Simulation summary

HSE06 on r2SCAN geometries run on non-crystalline In–Ga–Zn oxide with [In]:[Ga]:[Zn] = 2:1:3, Zn atom (bonded to 4 O at 1.95 to 2.06 Å) (the lower in coupling of 2 such), pristine structure from quench run 1 (remark: such values missed their lab check; a learned potential made the glass) finished: ⁶⁷Zn quadrupolar coupling constant C_Q = 16.1 MHz
DFT-r2SCAN run on amorphous In-Zn oxide (In:Zn = 1:1), Zn atom (bonded to 3 O and 1 H; to 4 O without the defect; 1.78 Å from the defect) at an O vacancy holding one H (charge -1; as H on metal; the missing O was bonded to 2 In and 1 Zn; nearest metals In at 1.6 Å, In at 1.8 Å, Zn at 2.3 Å, In at 3.2 Å and In at 3.3 Å) (remark: such values missed their lab check; a learned potential made the glass; the structure isn't a minimum in HSE06; it may ionize in a larger cell; metals trap two of the electrons, and in HSE06 such forms are almost never as stable as charge +1) finished: ⁶⁷Zn quadrupolar coupling constant C_Q = 29.8 MHz, quadrupolar asymmetry = 0.62